Computed values

Q: What does DFT-HSE06 give for a substitutional aluminum impurity at the gallium site in zincblende gallium antimonide in F4̄3m (charge-neutral)?
A: The Al-Sb bond length (4 nearest Sb atoms) is 2.66 Å and the spring constant along the Al–Sb axis for each of the 4 nearest Sb atoms is 5.6 eV/Å².